Simulation summary

Compound; Symmetry; Functional; Volume-normalised absorption cross-section of a small spherical particle in water over 400–700 nm [μm²/μm³]; Volume-normalised absorption cross-section of a small spherical particle in water over 700–1350 nm [μm²/μm³]
Mn₅B₆; Cmmm; r2SCAN; 15; 5.4
Sr₂Sb; I4/mmm; r²SCAN+rVV10; 7.5; 3.3
ScCuIn; P6̄m2; r2SCAN; 21; 5.9
NbV2Rh3; P4/mmm; r2SCAN; 8.5; 3.5
Mn₂Rh; Cmcm; r2SCAN; 9.8; 3.3
RuAl5; I4/mcm; r2SCAN; 11; 6.0
Y₅Zn₄Ga; P4/mmm; r2SCAN; 15; 5.1
SrPdSb₂; Cmcm; r²SCAN+rVV10; 22; 7.6
Li₂Sb; P6̄2c; r2SCAN; 10; 2.2
Ru₅GeSi₄; P4/mmm; r2SCAN; 11; 9.5
Zr₂Fe₂Rh₂GaAl; P4̄m2; r2SCAN; 10; 5.8
Ca₃ZnGa; Cmcm; r2SCAN; 35; 5.7
CsCl-type UBi; -; r²SCAN+rVV10; 13; 4.7
ScAlB₃; Cmcm; r2SCAN; 14; 8.5
Ca₂Cu₃; Immm; r2SCAN; 30; 6.1
LaScNi₂P₂; P3̄m1; r2SCAN; 16; 6.3